Calculated properties

V$_{4}$O$_{5}$(AsO$_{4}$)$_{2}$ (#1) was studied in r²SCAN, where its hole mass 10° off [1−10] equals 20 m0 and its hole mass 10° off [110] equals 30 m0.